First-principles data

Task: estimate the HISS result for an O vacancy near the interface of amorphous HfO2 on amorphous In2O3 (0.6 Å into the amorphous In2O3 from interface 1) (remark: one site in one model; a metastable level in HSE06; the glass itself may hold the carrier; the same calculation in HSE06 missed its lab check).
Answer: +1/0 CTL referenced to the VBM of amorphous In2O3 2.45 eV